First-principles data

[DD-PBE0 on HSE06 geometries] HfZrO4 in Pc, Ga on Hf's site next to La on Hf's site, polar orthorhombic phase, Hf and Zr in alternate (001) planes, charge -1, spin 1/2, about C1 symmetry, nucleus: Zr with 7 O at 2.05 to 2.32 Å, 2.15 Å from the atom with the most spin (remark: this charge is never the stable one; the isotropic part is numerically unsure by about 3 MHz; the isotropic part lacks core polarization): isotropic ⁹¹Zr hyperfine coupling a = -7.04 MHz
[DD-PBE0 on HSE06 geometries] monoclinic ZrO2 in #14, La–Nb complex (La_Zr–Nb_Zr), charge +1, spin 1/2, about C1 symmetry, nucleus: Zr with 7 O at 2.03 to 2.26 Å, 2.26 Å from the atom with the most spin (remark: a lower, rearranged state exists; the isotropic part is numerically unsure by about 3 MHz; the isotropic part lacks core polarization): isotropic ⁹¹Zr hyperfine coupling a = 4.50 MHz